First-principles data

According to r²SCAN, a germanium substitutional on selenium (Ge_Se) in MgZn3Se4 in P-43m (an ordered alloy) (remark: this charge state isn't settled) has a minimum Ge–Se interatomic distance in charge state +4 of 2.54 Å, a displacement of Ge from the lattice site in charge state +4 of 2.53 Å, a minimum Ge–Zn interatomic distance in charge state -2 of 2.32 Å and a displacement of Ge from the lattice site in charge state -2 of 0.10 Å.
According to HSE06, an adatom of Ge on free-standing monolayer 2H-MoSe2 (remark: such sites, shapes and spins missed their lab check) has a d_NN(Ge–Se), q = -1 of 2.45 Å, a height of the Ge atom above the outermost atomic plane (q = -1) of 2.38 Å and a Bader charge on Ge (q = -1) of 0.09 e.